Simulation summary

According to r2SCAN+rVV10, YFeO3(001)/BiFeO3(11-20) has a work of separation of 2.83 J/m², a shortest distance across of 1.93 Å and an interface dipole of -0.92 eV.
According to r2SCAN, largely disordered AlSc in contact with Al2O3, with 4.5 interfacial O atoms per nm² (remark: a learned potential made the glass; this method failed its lab check) has an effective work function of 3.302 eV.
According to r2SCAN+rVV10, Sb2Te(0001)/TaB2(10-11) has a work of separation of 0.88 J/m², a shortest distance across of 2.32 Å and a contact potential of -0.04 eV.
At the r2SCAN+rVV10 level, Ti5Si3(10-10)/MgTe(11-20) shows a shortest distance across of 2.61 Å and an interface dipole of -0.59 eV.
At the r2SCAN+rVV10 level, hexagonal MoTe2(0001)/PbS(100) shows a work of separation of 0.41 J/m², a shortest distance across of 3.73 Å and an interface dipole of 0.09 eV.
At the r2SCAN with HSE06 band edges level, crystalline TiW in contact with ZrO2 (remark: a learned potential made the glass; doubtful) shows a hole barrier of 4.116 eV.
At the r2SCAN+rVV10 with HSE06 band edges level, the Pt(111)–MgAl2O4(001) interface shows an electron barrier of 4.13 eV.
At the r2SCAN+rVV10 level, the TiAl(101)–SnO2(110) interface shows a spacing of 1.06 Å.
According to HSE06 + SOC, Hg0.1875Cd0.6875Mg0.125Se/In0.125Al0.125Ga0.75Sb on GaSb(110) has a hole barrier from the first layer into the second of -1.463 eV, a computed first layer's gap of 1.243 eV and a computed second layer's gap of 0.645 eV.
According to r2SCAN+rVV10 with HSE06 band edges, the Au(111)/1L-BiOBr contact (remark: this method failed a lab check: a barrier's change between two contacts, against spectra) has a hole barrier of 3.161 eV.
At the r2SCAN+rVV10 level, SnO2(100)/AlInP2(112) [zincblende (110)] shows a work of separation of 1.43 J/m², a shortest distance across of 1.68 Å and an interface dipole of 0.44 eV.
At the r2SCAN+rVV10 level, SrNbO3(010)/Ga2Te5(121) shows a shortest distance across of 3.29 Å and an interface dipole of -2.57 eV.